Simulation summary

According to PBEsol on rescaled r2SCAN geometries, a free-standing 1.06 nm thick (110) film of IrAl in Pm-3m (5 atomic layers) has a DOS at E$_{F}$ of 0.392 states/(eV atom). At the r2SCAN+rVV10 level, a top Al atom (originally bonded to 3 O and 3 F) carrying 1 CH3COO (the surface has 1 F fewer) on fluorinated α-Al2O3(0001), with 15.3 F per nm² (1.37 nm² cell) shows a net Bader charge on the Al atom of 2.61 e, a summed ligand Bader charge of -0.84 e, an Al atom outward displacement of 0.05 Å, a bond length from the Al atom to its nearest bonded surface atom of 1.76 Å and a N$_{b}$(Al–surface), remaining of 5.